Crystal  Symmetry  Case  Functional  Remark  Formation energy [eV]
In2Ga4P3As3  P-4m2  point defect H_i⁰, relative to the pure elements, supercell of 24 atoms  DFT (PBEsol)  -  1.51
Lu2Te3  Fddd  point defect V_Lu⁰ (site 2 of 2), tellurium-rich, 40 atoms/cell  hybrid DFT (HSE06)  doubtful: it includes the strain energy of another functional's geometry  2.77